Calculated properties

the gas-phase dissociation ScCl2(NHtBu)⁺ (rearranged) → ScCl(NHtBu) + Cl⁺ was studied in ωB97M-V//ωB97X-D3(BJ) (remark: not checked against measurements), where its dissociation energy at 0 K equals 10.04 eV.
Within r²SCAN+rVV10, a near-interface V_N–H complex for h-BN on single-layer MoS₂ (1.8 Å into the h-BN from interface 1) (remark: one site in one model; includes a wider rearrangement of the stack; not checked against measurements) is found to have a binding energy (positive if bound) relative to interstitial H 3.6 Å into the h-BN (Fermi level at the VBM of monolayer MoS2) of 0.09 eV.
Within harmonic transition-state theory on r²SCAN+rVV10//rev-vdW-DF2, the fragmentation of surface-bound SiI₃N(CH₃)₂ into surface-bound N(CH₃)₂ and SiI₃ on the silicon-terminated (10-11) face of MoSi₂ in its hexagonal form (remark: the same calculation in rev-vdW-DF2 missed its lab check on barriers; the surface itself rearranges; an adsorbate has partly split) is found to have a log10 of the backward rate constant in s⁻¹ (300 °C, per site at unit coverages) of -11.5.
Within r²SCAN, an O atom (neighbours Ga at 1.86 Å (which has 4 O), Zn at 1.92 Å (4 O), Zn at 2.05 Å (5 O); 2.64 Å from the defect) at an O vacancy with one H 2.7 Å away (charge -1; as H on metal; the missing O was bonded to 1 In, 1 Ga and 1 Zn; the metals nearest to the vacant site are Zn at 1.8 Å, In at 1.8 Å, In at 2.8 Å, In at 2.9 Å and Ga at 3.1 Å) in non-crystalline In–Ga–Zn oxide with [In]:[Ga]:[Zn] = 4:2:3 (remark: such values missed their lab check; a learned potential made the glass; metals trap two of the electrons, and in HSE06 such forms are almost never as stable as charge +1; the sign means little, as η is near 1) is found to have a quadrupole coupling C_Q of ¹⁷O of 5.37 MHz and a field-gradient asymmetry η of 0.89.
The reaction CH3* + H* → CH4(g) (recombinative desorption) at neighbouring atoms of two dimers in one row (Ge-CH3 and Sn-H) on otherwise H-covered Ge(001)-2×1 (2.56 nm² cell) was studied in r²SCAN+rVV10, where its zero-point correction to the activation barrier equals -0.09 eV and its zero-point correction to the reaction energy (to the separated products) equals 0.04 eV.
Within RPBE//rev-vdW-DF2, Rh(hfac)(CO)2 adsorbed on Rh(111) precovered with 10.2 Si per nm² (1.57 nm² cell, hfac: hexafluoroacetylacetonate) (remark: the same calculation in rev-vdW-DF2 missed its lab check on clean surfaces; the surface itself rearranges; it binds differently on the clean surface) is found to have a change in adsorption energy from the clean surface (positive if weaker) of -0.67 eV.
the activated complex in the gas-phase protolytic reaction between MoOCl₄ and HBr that yields MoOBrCl₃ and HCl (on the singlet potential energy surface) was studied in ωB97X-D3(BJ), where its Mo-Cl distance (breaking bond) equals 2.59 Å, its Mo-Cl Mayer bond order (breaking bond) equals 0.59, its H-Br distance (breaking bond) equals 1.78 Å, its H-Br Mayer bond order (breaking bond) equals 0.37, its Mo-Br distance (forming bond) equals 2.77 Å and its Mo-Br Mayer bond order (forming bond) equals 0.61.
Within RPBE ΔSCF on r²SCAN+rVV10 geometries, a C atom (in C14H20HfO; bonded to H, 2 C and Hf; one of 3 alike) of reacted Hf(MeCp)2Me(OMe) (rearranged) on pristine Mo(110) (0.65 nm⁻² coverage) (remark: not checked against measurements; other products may be lower) is found to have a core-level C 1s binding-energy shift (relative to C bonded to H, 2 C and Hf in gaseous Hf(MeCp)2Me(OMe), a weighted mean over 8 such atoms, after adding the adsorbate-free surface's work function) of -0.70 eV.
EtCpH adsorbed on Al/Ru-terminated RuAl(110) (EtCpH: 1-ethylcyclopentadiene) was studied in rev-vdW-DF2, where its zero-point energy change on adsorption equals -0.01 eV, its net Bader charge on the adsorbate equals -0.56 e, its work function change on adsorption (one adsorbate per 1.01 nm²) equals -0.81 eV and its highest harmonic wavenumber of the adsorbate equals 3066 cm-1.
Pd adatom at a close-packed Ni(100) step was studied in transition-state theory on RPBE (remark: the same calculation in r2SCAN+rVV10 missed its lab check on barriers), where its rate per path of hopping along the step's foot (25 °C) equals 2.5e+07 s⁻¹, its rate per path of hopping along the step's foot (100 °C) equals 2.6e+08 s⁻¹, its rate per path of hopping along the step's foot (250 °C) equals 3.7e+09 s⁻¹ and its rate per path of hopping along the step's foot (400 °C) equals 1.6e+10 s⁻¹.
An O vacancy (charge +1; the missing O was bonded to 3 Ga; nearest metals Ga at 1.6 Å, Ga at 2.1 Å, Ga at 2.2 Å, Ga at 3.1 Å and Zn at 3.3 Å) in amorphous gallium zinc oxide with an atomic Ga:Zn ratio of 2:1 was studied in r²SCAN (remark: not checked against measurements; a learned potential made the glass; this form is never the stable one in HSE06), where its standard deviation of the whole ESR pattern from In, Ga and H hyperfine splittings equals 87.8 mT, its standard deviation of the whole ESR pattern from In, Ga and H hyperfine splittings (without the nucleus that adds most) equals 10.6 mT and its participation ratio of the spin (as a share of a cell of about 170 atoms) equals 0.036.
Within a mean-field microkinetic model on rev-vdW-DF2 (worse than guessing on published processes), thermal ALD of Al3Sc on Al/Sc-terminated Al3Sc(111) from Sc(acac)3, then AlH3(N(CH3)3) (doses: 10 Pa for 2 s then 100 Pa for 10 s, with 5 s purges, acac: acetylacetonate) (remark: this model missed its lab check; the model has no sink for the precursor's carbon, so any that stays limits growth; saturation is unsure, as dense layers rebuild the surface; the cycles deposit an excess of the co-reactant's metal, with solid AlN favoured; the co-reactant alone keeps depositing its own metal; not yet steady) is found to have a net Al growth per cycle (400 °C) of 210000 atoms/nm² and a net Sc growth per cycle (400 °C) of 0.00 atoms/nm².
Within LDA, perovskite-type PbTiO₃ ((111) orientation, film under -2% biaxial strain, in Cm, with pseudocubic a ≤ b ≤ c, single domain, 0 K, constant-strain (clamped)) (remark: the same calculation in r2SCAN+rVV10 missed its lab check; functionals give different space groups; the cell is polar, so this may be a frozen ferroelectric's response; one mode may be slightly unstable) is found to have a permittivity between fields of ±1 MV/cm (normal to the film) of 50.6, a polarization induced by 1 MV/cm (normal to the film, in the stiffer sense) of 4.00 μC/cm² and an energy density stored at 1 MV/cm (normal to the film, in the stiffer sense) of 1.93 J/cm³.
The band of the bend of OH bonded to Si (mixed with the Si-O stretch of OH bonded to Si; motion of the slab's own bonds; the lower in wavenumber of 2 such; one mode per cell) at the reacting site before the step O-SiMe3* + HfCl4 → O-HfCl3* + SiMe3Cl (earlier: SiMe3(NMe2) binds at O-H and loses NMe2 as HNMe2) on α-cristobalite SiO2(101) with 4.9 single silanols per nm² (1.6 nm² cell) was studied in rev-vdW-DF2 (remark: such values missed their lab check in r2SCAN+rVV10), where its harmonic wavenumber equals 866 cm-1.
A substitutional niobium impurity at the gallium site in zincblende GaP (space group F-43m, #216) (charge +1, spin 1/2, about D2d symmetry, nucleus: Ga with 4 P at 2.35 to 2.41 Å, 3.88 Å from the atom with the most spin, mean of 4 alike) was studied in r²SCAN on HSE06 geometries, where its net spin on the atom (in its Voronoi cell) equals -0.001 electrons.
Within r²SCAN with HSE06 band edges, an interstitial molybdenum atom in ScAl₇N₈ (space group Cm, #8) (ordered phase of the alloy, optimal growth conditions for incorporation, Mo chemical potential 0 eV relative to its elemental reference) (remark: a lower state may be missing; not checked against measurements) is found to have a formation energy with Fermi level at valence band top (charge -1) of 13.66 eV and a formation energy with Fermi level at valence band top (charge -3) of 24.08 eV.
Mg diffusion along the Cu(111)/O-terminated α-quartz SiO₂(0001) coincidence interface (coincidence-site match of 4:1 surface cells, θ = 0°, SiO₂ strain 2.8%, 2.8%) was studied in RPBE (remark: the same calculation in r2SCAN missed its lab check; an idealized interface; the defect probably lies lower away from the interface), where its energy of the substitutional Mg above the most stable state of Mg there equals 1.05 eV.
Within r²SCAN, a Si dangling bond plus H, back-bonded to two Si and one O, near the interface of an Al₂O₃/SiO₂ stack on Si(001) (0.6 Å into the silicon from its upper (001) interface with SiO₂ (interface 1)) (remark: one site in one model; a lower structure may be missing; the same calculation in HSE06 missed its lab check) is found to have a binding energy (positive if bound) relative to a free H atom (charge 0 before and after) of 3.65 eV, a binding energy (positive if bound) relative to a free H atom (Fermi level at the VBM of Si) of 3.65 eV, a binding energy (positive if bound) relative to a free H atom (Fermi level at mid-gap of Si) of 3.65 eV and a binding energy (positive if bound) relative to a free H atom (Fermi level at the CBM of Si) of 3.65 eV.
Within BEEF-vdW on rev-vdW-DF2 geometries, an ordered monolayer of the phosphonic acid C11H23O3P (R-PO(OH)2 → RPO3H* + ½ H2, R = undec-10-enyl) on pristine Al(111) (3.63 molecules/nm², 1 per cell) (remark: not checked against measurements) is found to have a work function of the uncoated surface of 4.29 eV.
Within rev-vdW-DF2, the reaction Sc(acac)3(g) + 1/3 Si3H8(g) → ScSi(s) + 9/4 CH3C(O)CHCCH2(g) + 15/4 CO(g) + 61/12 H2(g) (acac: acetylacetonate) (remark: this method missed its lab check, putting depositions too far uphill) is found to have an electronic reaction energy of 14.62 eV, a reaction free energy with each gas at 1 bar (200 °C) of 6.44 eV, a reaction free energy with each gas at 1 bar (300 °C) of 5.01 eV and a reaction free energy with each gas at 1 bar (400 °C) of 3.57 eV.
Within rev-vdW-DF2, CoH(PF₃)₄* + H* → Co(PF₃)₄* + H₂* on CoSi₂(111) (Si termination, precovered with 8.1 H per nm²) (A = 1.49 nm²) (remark: the layer has a lower arrangement that the search missed; further bonds break past the saddle) is found to have a Co-H distance in the transition state (breaking bond) of 2.52 Å, a H-H distance in the transition state (forming bond) of 0.78 Å, a magnitude of the transition state's imaginary frequency (rigid slab) of 14 cm-1, a net Bader charge on the adsorbate in the transition state of -0.68 e and a zero-point correction to the forward barrier of -0.06 eV.
Within PBEsol, polar orthorhombic (Pca21) ZrO2 with Ce on 12.5% of the cation sites (clamped to the polar phase's (001) plane at +2% biaxial strain, in its own lowest orientation, one quasi-random Zr28Ce4O64 cell) (remark: not checked against measurements) is found to have a shortest edge of the pseudocubic cell of 5.038 Å, a middle edge of the pseudocubic cell of 5.204 Å and a longest edge of the pseudocubic cell of 5.395 Å.
Within r²SCAN + one-dimensional multiphonon theory with HSE06 coupling, a zinc monovacancy in zincblende ZnS (space group F-43m, #216) (spin-polarized, total moment 1 μB at charge state -1 and 0 μB at charge state -2) (remark: one charge is never the lowest (negative U); less sure for a partly filled level; from an extrapolated curve; other routes probably dominate; such values missed their lab check badly, and real capture can be far faster) is found to have a direct multiphonon capture cross-section at 300 K (hole capture at charge -2) of 5.6e-17 cm².
Within PBE0-D3(BJ)//ωB97X-D3(BJ), the gas-phase dissociative electron attachment e⁻ + Si(OMe)3(acac) → Si(OMe)3 + acac⁻ (acac: acetylacetonato) (remark: not checked against measurements) is found to have a thermochemical threshold energy at 0 K of 1.53 eV.